At the r2SCAN level, ZrGe2Si (Cmcm) shows a magnetic moment per atom of 0.00 Bohr magnetons per atom.
At the RPBE level, the (010) surface plane of thorium ruthenium silicide (ThRu2Si) (Cmcm, No. 63) shows a N adsorption energy (RPBE) of -0.61 eV.
According to r²SCAN+rVV10, CsHf20HTe8 (Pm, No. 6) has a magnetic moment per atom of 0.00 Bohr magnetons per atom.
At the r2SCAN level, NaBC7 (Pm, No. 6) shows a rigidity modulus of 81 GPa and a Young modulus of 195 GPa.